DFT results

1. free-standing 2H-MoTe2 monolayer with Se at the Te site: HSE06 (remark: the defect holds the carrier little better than the perfect sheet does; such values missed their lab check) acceptor ionization energy (0/1−) 1.65 eV, E_c − ε(0/1−) -0.08 eV, position of the 0/-1 defect transition level relative to E_vac -3.57 eV
2. single Sr impurity in carbon-doped silicon oxide (SiCOH) with 25% CH2 bridging, energetically preferred site of each cell, arithmetic mean over cells: r²SCAN (remark: not checked against measurements; the glass is a bond-switching model) ε(2+/0) − E_v 3.31 eV
3. nitrogen substituting for oxygen in amorphous InGaZnO4 generated with a cooling rate of 3 K/ps, on the oxygen site formerly bound to zinc at 1.96 Å, gallium at 2.02 Å and indium at 2.19 and 2.26 Å: HSE06 (remark: a learned potential made the glass; not checked against measurements, and a related check on crystals missed; one site in one model) ε(1+/1−) − E_v 1.55 eV
4. m-HfO2, iron interstitial (Fe_i): r2SCAN with HSE06 band edges (remark: a lower state may be missing; less sure for a partly filled d or f shell; the host's gap may be too narrow) ε(3+/2+) − E_v 1.98 eV, E_c − ε(3+/2+) 3.70 eV, ε(2+/1+) − E_v 3.27 eV, E_c − ε(2+/1+) 2.42 eV, ε(1+/0) − E_v 4.28 eV, donor ionization energy (1+/0) 1.41 eV
5. alpha-Al2O3, phosphorus dopant on an oxygen site (PO), net spin moment: 0 μB for charge +5, 1 μB for charge +4: HISS (remark: it has rearranged away from the named sites; an unsure charge correction; this method missed its lab check) ε(5+/4+) − E_v 2.74 eV, E_c − ε(5+/4+) 6.70 eV
6. cubic Y2O3 (space group Ia-3), Ti on Y's site, on the 8a site with 6 O neighbours at a mean 2.28 Å: HSE06 (remark: less sure for a partly filled d or f shell; the host's gap may be too narrow; this method missed its lab check) ε(1+/0) − E_v 3.65 eV, donor ionization energy (1+/0) 2.00 eV
7. Si, nitrogen–antimony defect pair (N_i–Sb_Si), net spin moment: 1 μB for charge +1, 0 μB for charge 0: r²SCAN (remark: this method missed its lab check) ε(1+/0) − E_v 0.17 eV, donor ionization energy (1+/0) 0.60 eV
8. 3C-SiC (space group F-43m), silver dopant on a silicon site (AgSi): r2SCAN with HSE06 band edges (remark: a lower state may be missing; less sure for a partly filled d or f shell) ε(1+/0) − E_v 0.39 eV, donor ionization energy (1+/0) 1.84 eV
9. substitutional O on the N site (O_N) in freestanding monolayer h-BN: r2SCAN+rVV10 (remark: such values missed their lab check) ε(1+/0) − E_v 3.36 eV, position of the +1/0 defect transition level relative to E_vac -2.68 eV
10. zinc-blende SiGe, cobalt dopant on a silicon site (CoSi), chemically ordered alloy, most stable configuration at every charge state: r²SCAN (remark: not checked against measurements) ε(1−/2−) − E_v 0.58 eV, pressure coefficient of ε(-1/-2) − E_V 14 meV/GPa, d(E_C − E_T)/dp, -1/-2 level -31 meV/GPa
11. 2H-WS2, silver dopant on a tungsten site (AgW): HSE06 (remark: a less sure level; less sure for a partly filled d or f shell; a lower state may be missing) ε(1−/2−) − E_v 1.22 eV, E_c − ε(1−/2−) 0.37 eV
12. rhombohedral Sb2Te3, zirconium dopant on an antimony site (ZrSb): DD-RSH-CAM + a hydrogenic model with r2SCAN's band mass (remark: an unsure finite-size correction; spin-orbit coupling matters here, and is left out; less sure for a partly filled d or f shell; this method missed its lab check) ε(1+/0) − E_v 0.28 eV, donor ionization energy (1+/0) 0.00 eV